DFT results

crystal, symmetry, method, result
Tl3HBr4, Pmn21, r2SCAN+rVV10, mean Bader charge (Tl) 0.66 e; mean Bader charge (H) 0.29 e; mean Bader charge (Br) -0.57 e
SnGa2In5, #2, r2SCAN meta-GGA, mean Bader basin volume (In) 25.4 Å³; mean Bader basin volume (Ga) 21.7 Å³; mean Bader basin volume (Sn) 29.2 Å³
Al2Ir3V, #123, r2SCAN meta-GGA, plasma frequency 4.56 eV; rms Fermi velocity 6.37 ×10⁵ m/s; resistivity times mean free path 16.4 ×10⁻¹⁶ Ω m²; lowest plasma frequency 4.24 eV; highest plasma frequency 5.16 eV; resistivity times mean free path along best axis 13.4 ×10⁻¹⁶ Ω m²
Ni2ZnO4, #141, r2SCAN+U, formation energy -1.22 eV per atom
La6Sb4O12Se3, #227, HSE06 hybrid DFT, calculated band gap 1.76 eV
Al2Ba3N4, #15, r2SCAN meta-GGA, electron effective mass 1.00 electron masses
Pa3Ni4Si4, Immm, r2SCAN meta-GGA, absorption of a small sphere in water (400 to 700 nm) 14 μm²/μm³; absorption of a small sphere in water (700 to 1350 nm) 4.5 μm²/μm³
Zn5Cu4Sc2, #69, r2SCAN meta-GGA, states at the Fermi level per eV per atom of its element (Sc 3d) 0.89; states at the Fermi level per eV per atom of its element (Cu 3d) 0.060; states at the Fermi level per eV per atom of its element (Zn 3d) 0.007
Sr8As2N3, #12, r2SCAN+rVV10, "electrons per atom (filled shells, As 4s) 1.8; band centre from the Fermi level (filled shells, As 4s) -10.08 eV; electrons per atom (filled shells, As 4p) 4.9; band centre from the Fermi level (filled shells, As 4p) -1.98 eV; electrons per atom (filled shells, N 2p) 4.8; band centre from the Fermi level (filled shells, N 2p) -1.93 eV"
BaSrSe2O8, #148, r2SCAN meta-GGA, electron density of states mass 0.55 m_e; effective density of conduction states at 300 K 1e+19 per cm³; distance to the next conduction band 1.29 eV; hole mass 5.1 m_e; hole density of states mass 7.5 m_e; effective density of valence states at 300 K 5.2e+20 per cm³
Pa2Cs3Se5F2, #139, HSE06 hybrid DFT, sizes of the largest moments within atomic spheres (Pa) 0.78 μB
InAuPtPd, #47, r2SCAN meta-GGA, volume 16.7 Å³ per atom
PtRbCsH2, #160, r2SCAN+rVV10, hole mass (in the ab plane) 33 m_e
HgGa2TeS3, P1, HSE06 hybrid DFT, calculated least direct gap 2.12 eV; calculated band gap with spin-orbit coupling 2.06 eV; calculated least direct gap with spin-orbit coupling 2.06 eV
PrNaP2S6, #14, r2SCAN meta-GGA, distance to the next valence band 0.00 eV
Fe9(PO4)8, P-1, r2SCAN+U, nearest neighbours (P–O) 1.50 Å; nearest neighbours (Fe–O) 1.83 Å
CdHg2F6, #136, r2SCAN meta-GGA, distance to the next valence band 0.13 eV
KNa2PSe4, P-421c, r2SCAN+rVV10, electron effective mass 0.61 electron masses
InAu2Sr2, #127, r2SCAN meta-GGA, interband ε2 (3 eV) 5.2; interband ε2 (5 eV) 4.9
VMn3Na3Se8, #166, r2SCAN meta-GGA, magnetic moment 0.87 μB per atom
Co3YLa, #63, r2SCAN meta-GGA, largest spin moment within a sphere 1.69 μB
CuNbGe2, #129, r2SCAN meta-GGA, field gradient Vzz (Nb) -2.96 ×10²¹ V/m²; field gradient's asymmetry (Nb) 0.00; quadrupole coupling size (Nb) 22.9 MHz; highest NQR line (Nb) 3.82 MHz; field gradient Vzz (Cu) 2.12 ×10²¹ V/m²; field gradient's asymmetry (Cu) 0.00
Sn3In3Ca2, #47, r2SCAN meta-GGA, "electrons per atom (filled shells, Sn 5p) 2.8; band centre from the Fermi level (filled shells, Sn 5p) -2.59 eV"
Ti2Y2O5Te2, #139, r2SCAN+rVV10, interband ε2 (0.5 eV) 1.5; interband ε2 (0.75 eV) 0.15; interband ε2 (1 eV) 0.33; interband ε2 (1.25 eV) 1.0; interband ε2 (1.5 eV) 1.6; interband ε2 (2 eV) 2.0